PBEsol on HSE06 geometries predicts that the H-F pair (H$_{i}$–F$_{O}$) in cubic MgO (Fm$\bar{3}$m) (charge +1, spin 1/2, about C3v symmetry, nucleus: Mg with 1 H at 1.90 Å and 5 O at 1.99 to 2.16 Å, 1.9 Å from the atom with the most spin, mean of 3 alike) (remark: this charge is never the stable one; the isotropic part lacks core polarization) has an isotropic part of the ²⁵Mg hyperfine tensor of -2.13 MHz and an anisotropic ²⁵Mg hyperfine coupling constant b (A∥ = a + 2b) of -0.85 MHz.